α-cristobalite SiO2(101) with a single-silanol density of 4.9 nm⁻², reaction Sn-O-H* + ZrCl4 → Sn-O-ZrCl3* + HCl (next cycle's ligand exchange; following O-H* + SnCl4 → O-SnCl3* + HCl and then O-SnCl3* + H2O → O-SnCl2(OH)* + HCl and then O-SnCl2(OH)* + H2O → O-SnCl(OH)2* + HCl and then O-SnCl(OH)2* + H2O → O-Sn(OH)3* + HCl; the grafted Sn is bonded to one O and one OH of the surface), 1.63 nm² supercell
functional: r2SCAN+rVV10
remark: not checked against measurements; includes a rearrangement of the surface; the starting surface has a lower form
adsorption energy before reaction (negative if bound): -1.80 eV